According to DFT-HSE06, Au on Ge's site in cristobalite-like GeSe2 [I-42d] (remark: a charge may not be stable; a further charge may be stable) has a lowest value of q among the stable charge states of -3 e.
At the DD-RSH-CAM level, a K substitutional on Al in Al$_7$BN$_8$ [Cm] (ordered alloy, Wyckoff position 4b, coordinated by 4 N at an average distance of 1.90 Å) (remark: a lower state may be missing; a further charge may be stable) shows a lowest value of q among the stable charge states of -2 e.
According to DD-RSH-CAM, an Au interstitial defect in zircon-type ZrSiO$_4$ (remark: a lower state may be missing; the guest may have taken a host atom's site; the carriers may be the host's own; a further charge may be stable; this method missed its lab check) has a lowest value of q among the stable charge states of -1 e.